supported Nb_5 cluster on bare GaN(10-10), most stable three-dimensional or standing geometry by r²SCAN+rVV10 (remark: the program warned about an electronic state) => min. d(Nb–Nb), intracluster 2.33 Å, shortest distance to a surface N atom 1.91 Å, total Bader charge of the cluster 2.92 e, μ_spin(cluster), Hirshfeld 0.9 Bohr magnetons, energy to detach the cluster from the support with its shape held frozen (positive if bound) 13.59 eV
Nb_2 on clean β-Si₃N₄(0001), lowest-energy flat-lying configuration by r²SCAN+rVV10 (remark: the surface is metastable, as it has a lower form; the flat form isn't level) => min. d(Nb–Nb), intracluster 2.57 Å, shortest distance to a surface N atom 1.99 Å, total Bader charge of the cluster 2.20 e, μ_spin(cluster), Hirshfeld 1.8 Bohr magnetons, energy to detach the cluster from the support with its shape held frozen (positive if bound) 10.70 eV